DFT results

formula & space group & functional & remark & result \\
\hline
CeCu2O4 & I41/a & r2SCAN+U & - & energy relative to competing phases 61 meV atom⁻¹ \\
BaHgGe2O6 & P-1 & DFT-r2SCAN & - & energy relative to competing phases 37 meV atom⁻¹; atomisation energy per atom 4.59 eV/atom \\
W4Si3 & P4/nmm & DFT-r2SCAN & - & energy relative to competing phases 1 meV atom⁻¹; atomisation energy per atom 6.76 eV/atom; DOS at E$_{F}$ 0.17 per eV per atom \\
Be1 Hf1 Ni1 S4 & P3m1 & r2SCAN+rVV10 & - & energy relative to competing phases 40 meV atom⁻¹; atomisation energy per atom 5.20 eV/atom; DOS at E$_{F}$ 0.09 per eV per atom \\
As1 Cu3 P1 & P$\bar{3}$m1 & r2SCAN+rVV10 & - & energy relative to competing phases 12 meV atom⁻¹ \\
Ca3 Cr1 O4 & Pmmm & DFT-r2SCAN & - & energy relative to competing phases 70 meV atom⁻¹ \\
Mg1 Ni5 Sc1 & R$\bar{3}$m & DFT-r2SCAN & - & energy relative to competing phases 13 meV atom⁻¹; atomisation energy per atom 4.46 eV/atom; DOS at E$_{F}$ 0.74 per eV per atom \\
FeVO4 & Cc & r2SCAN+U & - & energy relative to competing phases 57 meV atom⁻¹ \\
Sc2 Te5 W1 & P$\bar{1}$ & r2SCAN+rVV10 & - & energy relative to competing phases 31 meV atom⁻¹; atomisation energy per atom 4.58 eV/atom \\
In3 Lu2 P5 & P3m1 & r2SCAN+rVV10 & - & energy relative to competing phases 45 meV atom⁻¹ \\
Bi1 O4 U1 & R$\bar{3}$m & DFT-HSE06 & with spin-orbit coupling & energy relative to competing phases 49 meV atom⁻¹ \\
MoAl4C3 & R-3m & DFT-r2SCAN & - & energy relative to competing phases 71 meV atom⁻¹; atomisation energy per atom 5.52 eV/atom; DOS at E$_{F}$ 0.16 per eV per atom \\